DFT results

Q: What does rev-vdW-DF2 give for the dissociation step *CCHCCHCHCC → *CHCCHCHCC + *C on the (10$\bar{1}$1) facet of Ru (remark: this method missed its lab check)?
A: The E$_{TS}$ − E$_{IS}$, with the adsorbed reactant as initial state is 0.95 eV.

Q: What does r2SCAN+rVV10//rev-vdW-DF2 give for the elementary step BHOC(CF$_3$)(CHC(CF$_3$)(O))* → BH* + hfac* over Rh(211) (hfac: hexafluoroacetylacetonate) (remark: the same calculation in rev-vdW-DF2 missed its lab check; the slab's lower magnetic state isn't used; further bonds break past the saddle)?
A: The E$_{TS}$ − E$_{IS}$, with the adsorbed reactant as initial state is 0.74 eV.

Q: What does r2SCAN+rVV10//rev-vdW-DF2 give for CH$_3$C(CH$_2$)N(a) → CH$_3$C(CH)N(a) + H(a) on the Mo(111) facet (remark: the same calculation in rev-vdW-DF2 missed its lab check)?
A: The E$_{TS}$ − E$_{IS}$, with the adsorbed reactant as initial state is 0.28 eV.